TiZrGe2O8 in Immm
functional: WC
computed direct band gap: 1.207 eV